{"compound": "CaCoTe2O8", "space_group": "Cmmm", "method": "r2SCAN+U", "calculated min. direct gap [eV]": 1.56, "calculated E_g (with SOC) [eV]": 1.24}
{"compound": "Ac2BiH3", "space_group": "C2/m", "method": "HSE", "calculated min. direct gap [eV]": 1.39, "calculated E_g (with SOC) [eV]": 0.79, "calculated min. direct gap (incl. SOC) [eV]": 1.06}